Calculated properties

Within derived from the study of a defect (r2SCAN, against HSE06's band edges), and from the study of self-trapping (r2SCAN, with the carrier's self-interaction removed), hydrogen at an interstitial site (H_{i}) in scandium molybdate (No. 167) is found to have an energy cost of replacing a hole with a proton of -1.69 eV.